r²SCAN gives Sn3Co2 in P-3m1, trigonal (remark: without LO-TO splitting) a highest zone-center phonon frequency of 224 cm-1.